With HSE06, we obtain for Zn2AsN3 (Cmc21) a computed E_g (direct) of 3.11 eV and a computed E_g (with SOC) of 2.98 eV.